Calculated properties

Formula & Space group & System & Functional & Remark & Result \\
\hline
wurtzite gallium mononitride & - & Fe–S complex ($\mathrm{Fe_{Ga}}$–$\mathrm{S_{N}}$), charge 0, Cs symmetry, local vibrational mode: the 3rd highest of 3, in a phonon gap & HSE06 at r2SCAN's lattice & its lab check passed, but had no case like this & harmonic frequency ω 396 cm⁻¹ \\
reaction ZrCp2* + H* → Zr(Cp)* + CpH* on Al-terminated D023-ZrAl3(110) & - & - & rev-vdW-DF2 & this method puts whole depositions too far uphill & surface reaction energy ΔE, each adsorbate in its own cell -0.22 eV \\
interstitial niobium within the layer of free-standing single-layer 2H-WS$_{2}$ & - & - & HSE06 & the same atoms are lower as another defect; not checked against measurements & formation energy of the neutral defect relative to bulk bcc Nb 5.18 eV \\
amorphous SiO$_{2}$ surface with an F coverage of 4.1 nm⁻² & - & etch step (*O)2SiF2 + Cl(g) → (*O)SiClF2 + *O• (Cl• breaking the Si-O back bond, from the Si side), Si site, starting bonds (Å): F 1.56, F 1.58, O 1.60, O 1.61, cell 1.45 nm² & r2SCAN+rVV10 & one patch of a glass that a learned potential made; one site of one small amorphous model; the surface is metastable, as it has a lower form & equilibrium length of the newly formed Si-Cl bond in the optimized product structure 2.00 Å \\
elementary step Rh(CH$_{2}$CHCH$_{2}$)(CO)$_{2}$* → Rh(CO)$_{2}$* + CH$_{2}$CHCH$_{2}$* on RhAl(110) (Al/Rh termination) precovered with 4.0 C$_{2}$H$_{5}$ per nm² & - & lateral cell area: 1.01 nm² & optB88-vdW//rev-vdW-DF2 & the same calculation in rev-vdW-DF2 missed its lab check on clean surfaces' barriers; DFT didn't follow the whole path & E$_{TS}$ − E(gas-phase reactant) -0.96 eV; transition-state energy relative to that on the clean surface, both referenced to the gas phase 1.42 eV \\
amorphous In-Ga-Zn-O (In:Ga:Zn = 4:1:1) & - & In atom (neighbours O at 2.09, 2.13, 2.14 and 2.19 Å; H at 1.95 Å; nearest metal In at 3.15 Å; 1.95 Å from the defect) at an O vacancy holding two H (charge +2; as one H on metal and a hydroxyl; the missing O was bonded to 3 In and 1 Zn; nearest metals In at 2.1 Å, In at 2.3 Å, Zn at 2.3 Å, In at 2.6 Å and Ga at 3.3 Å) & LAK ΔSCF on r2SCAN geometries & not checked against measurements; a learned potential made the glass; without the cell's charged background, about 0.2 eV higher per unit of positive charge & In 3d core-level shift (CLS) from the mean In binding energy in the pristine film 0.37 eV \\
hydroxylated monoclinic HfO2(-111), with 2.3 terminal OH and 2.3 bridging OH per nm² & - & surface O atom (bonded to 3 Hf, and to In of the adsorbate; 1.4 Å below the adsorbate-free surface's top heavy atom) beside intact adsorbed InCl3, coverage 0.76 per nm² & HSE06 ΔSCF on r2SCAN+rVV10 geometries & its lab check passed, but had no case like this & O 1s BE (vs. E$_{vac}$ of the adsorbate-free surface, one-point calibration to experiment) 535.08 eV; E$_{B}$(O 1s) − E$_{B}$(substrate O 1s) -0.12 eV \\
Ge-Ge bond-breaking attack of NH$_{2}$O⁻(aq) on the Ge(GeH$_{3}$)$_{2}$(OH)-GeH$_{3}$ cluster model of germanium & - & with 3 extra explicit water molecules and 1 M etchant, via an associative route & r2SCAN-D4/SMD//B3LYP-D4 & this method missed its lab check; the change with temperature is unreliable; ωB97M-V's barriers for Ge and SiGe are far above those from measured etch rates & log10 of the Eyring rate constant per bond (s⁻¹) at 80 °C and 1 M etchant 1.6 \\
amorphous In-Ga-Zn-O (In:Ga:Zn = 1:4:1) & - & Ga atom (bonded to 4 O at 1.84 to 1.89 Å) (the lower in coupling of 2 such), undefected host, quenched structure no. 3 & r²SCAN & such values missed their lab check; a learned potential made the glass & ⁷¹Ga quadrupole coupling C_Q (eQV_zz/h) 10.1 MHz; electric field gradient asymmetry parameter 0.09 \\
splitting of AlH(CH$_{3}$)$_{2}$Cl* into AlH(CH$_{3}$)Cl* + CH$_{3}$* on the mixed aluminum/ruthenium-terminated RuAl(110) surface & - & - & r2SCAN+rVV10//rev-vdW-DF2 & this method puts whole depositions too far uphill; the slab's lower magnetic state isn't used & surface reaction energy ΔE, each adsorbate in its own cell -0.78 eV \\
AB-type thermal ALD process (A = W((CH$_{3}$)$_{3}$CN)2(N(CH$_{3}$)$_{2}$)2, B = SiH$_{2}$Cl$_{2}$) for WSi$_{2}$ on Si-terminated tetragonal WSi$_{2}$(112) & - & doses: 10 Pa for 2 s then 100 Pa for 10 s, with 5 s purges & a mean-field microkinetic model on optB88-vdW//rev-vdW-DF2 (worse than guessing on published processes) & this model missed its lab check; growth from the precursor alone may be false; the model has no sink for the precursor's carbon, so any that stays limits growth; some by-products' volatility is assumed; saturation is unsure, as dense layers rebuild the surface; no growth of WSi2, with solid Si3N4 favoured; that may be false, as this functional puts deposition too far uphill; not yet steady & net growth per cycle (GPC) of Si at 300 °C 0.00 atoms/nm²; net growth per cycle (GPC) of W at 300 °C 0.010 atoms/nm² \\
rutile TiO2 & P42/mnm & Os on Ti's site, charge 0, spin 1, about D2h symmetry, nucleus: Ti with 6 O at 1.91 to 2.00 Å, 3.59 Å from the atom with the most spin, mean of 4 alike & PBEsol on HSE06 geometries & - & ∫(ρ↑ − ρ↓) dV over the atom's Voronoi cell 0.031 electrons \\